Calculated properties

When SeS (P1) (+1% biaxial strain in the (001) plane) is calculated with HSE06+D3 (remark: doubtful), the hole eff. mass (directional harmonic avg.) is 0.825 m0. When NaScSn$_2$O$_6$ (P4/mmm, #123) is calculated with r²SCAN, the hole eff. mass (directional harmonic avg.) is 1.527 m0. We ran BEEF-vdW on Rb$_2$PbSb$_2$ (Ibam, #72) (remark: doubtful: the gap is so narrow that the bands may be inverted) and found that its hole eff. mass (directional harmonic avg.) is 1.007 m0. When CaNi3SiGe3O12 (R-3) is calculated with r²SCAN (remark: doubtful), the hole eff. mass (directional harmonic avg.) is 5.212 m0. When alpha-oxygen (C2/m, #12) (at 3 GPa) is calculated with HISS (remark: doubtful), the hole eff. mass (directional harmonic avg.) is 3.402 m0. When C$_{16}$H$_{14}$IN$_3$O$_2$ (P1, #1) is calculated with rVV10 (remark: doubtful: the cell isn't fully relaxed), the hole eff. mass (directional harmonic avg.) is 5.140 m0. We ran r²SCAN+D3(BJ)-ATM on C$_6$H$_4$BrNO (P2$_1$, #4) and found that its hole eff. mass (directional harmonic avg.) is 3.786 m0. When Pd$_2$SnS$_6$ (C2/m, #12) (on the lattice of Pd2GeS6) is calculated with rev-vdW-DF2, the hole eff. mass (directional harmonic avg.) is 0.764 m0 and the median energy of optical transitions is 2.228 eV. We ran rev-vdW-DF2 on diarsenic trisulfide (P$\bar{1}$, #2) and found that its hole eff. mass (directional harmonic avg.) is 1.253 m0. We ran r²SCAN on alpha-NiMoO4 (C2/m) (+2.4% biaxial strain in the (100) plane, other dimensions held) (remark: doubtful) and found that its hole eff. mass (directional harmonic avg.) is 4.419 m0. We ran vdW-DF-C09 on KNaTa$_2$O$_6$ (Amm2, #38) (remark: doubtful) and found that its hole eff. mass (directional harmonic avg.) is 1.483 m0. We ran PBEsol on orthorhombic ZnSrGeSe4 (Ama2) and found that its hole eff. mass (directional harmonic avg.) is 0.395 m0. We ran SCAN on Mg2ZrPbO6 (R3) (+3% biaxial strain in the (0001) plane, other dimensions held) (remark: doubtful) and found that its hole eff. mass (directional harmonic avg.) is 2.422 m0. When tetragonal AlGeTaO6 (P4_2nm) is calculated with BEEF-vdW, the hole eff. mass (directional harmonic avg.) is 1.709 m0. We ran rVV10 on ordered Mg$_{0.5}$Cd$_{0.5}$Cl (C2/m, #12) and found that its hole eff. mass (directional harmonic avg.) is 0.358 m0, its Hill shear modulus is 7.38 GPa, its Hill-averaged Young's modulus is 19.31 GPa, its E − E(R$\bar{3}$m) is -14.65 meV atom⁻¹ and its ν$_{VRH}$ is 0.309. When Rb$_2$KI$_3$Br$_6$ (C2/m, #12) is calculated with r²SCAN (remark: doubtful), the hole eff. mass (directional harmonic avg.) is 1.319 m0. When Mg3Hg2S4Se (I-4m2) is calculated with PBEsol, the hole eff. mass (directional harmonic avg.) is 0.390 m0. We ran r²SCAN on SnPtS$_4$ (Imma, #74) (on the lattice of SnPtSe4) and found that its hole eff. mass (directional harmonic avg.) is 0.928 m0. We ran PBEsol on Mg2Cd2ZnTe5 (Imm2) and found that its hole eff. mass (directional harmonic avg.) is 0.286 m0, its Hill shear modulus is 14.24 GPa, its Hill-averaged Young's modulus is 38.26 GPa, its median energy of optical transitions is 4.414 eV and its ν$_{VRH}$ is 0.344. We ran rSCAN on Bi$_2$Sb$_4$O$_8$BrCl (I4/mmm, #139) and found that its hole eff. mass (directional harmonic avg.) is 0.775 m0. When C$_6$H$_4$BBrO$_2$ (C2/c, #15) (-2.25% biaxial strain in the (001) plane, other dimensions held) is calculated with HSE06+D3 (remark: doubtful), the hole eff. mass (directional harmonic avg.) is 2.998 m0. We ran r²SCAN on Ba$_3$ZrHf$_2$O$_9$ (P4/mmm, #123) (at 3 GPa) (remark: doubtful) and found that its hole eff. mass (directional harmonic avg.) is 1.244 m0. When Al$_5$GaN$_5$As (P1, #1) (+2.4% biaxial strain in the (001) plane, other dimensions held) is calculated with r²SCAN+D3(BJ)-ATM, the hole eff. mass (directional harmonic avg.) is 0.748 m0, the E$_{strained}$ − E$_{unstrained}$ is 16.87 meV atom⁻¹ and the mean in-plane stress σ$_∥$ (positive = tensile) is 8.890 GPa. When AuS$_2$Cl (C222$_1$, #20) is calculated with rev-vdW-DF2 (remark: doubtful), the hole eff. mass (directional harmonic avg.) is 0.769 m0. We ran r²SCAN+rVV10 on Be2Mg3Se2Te3 (R3m) (-1% biaxial strain in the (0001) plane) and found that its hole eff. mass (directional harmonic avg.) is 0.478 m0, its E$_{strained}$ − E$_{unstrained}$ is 1.560 meV atom⁻¹ and its mean in-plane stress σ$_∥$ (positive = tensile) is -0.942 GPa. We ran GLLB-SC on SrCaSnPbTe$_4$ (P2/m, #10) (+1% uniaxial strain along [010]) and found that its hole eff. mass (directional harmonic avg.) is 0.371 m0. We ran PBEsol on ZnTiO3 (Pnma) (on the lattice of CdTiO3) and found that its hole eff. mass (directional harmonic avg.) is 2.077 m0 and its median energy of optical transitions is 4.606 eV. When sodium hydroselenide (C2/m, #12) is calculated with rev-vdW-DF2 (remark: doubtful), the hole eff. mass (directional harmonic avg.) is 1.264 m0. We ran mBJ on ordered Ba$_{0.5}$Sr$_{0.5}$Cl$_2$ (P4/mmm, #123) (+2.4% biaxial strain in the (110) plane, other dimensions held) and found that its hole eff. mass (directional harmonic avg.) is 1.488 m0. When TiSiC$_2$ (P6$_3$mc, #186) (on the lattice of HfSiC2) is calculated with WC (remark: doubtful), the hole eff. mass (directional harmonic avg.) is 1.693 m0. When Y$_4$Li$_4$Se$_3$STe$_4$ (Pm, #6) is calculated with r²SCAN, the hole eff. mass (directional harmonic avg.) is 0.549 m0. When CaS$_2$O$_5$ (C2/c, #15) is calculated with r²SCAN, the hole eff. mass (directional harmonic avg.) is 4.829 m0.